Simulation summary

1. Mg4Ni2PtO8 in Pmmm, no. 47: r2SCAN+U density 5.90 g/cm³, energy above competing phases 39 meV/atom
2. LiBa in Cmcm, no. 63: DFT (PBE) density 2.67 g/cm³, cohesive energy 1.71 eV/atom, states at Fermi level 1.10 per eV per atom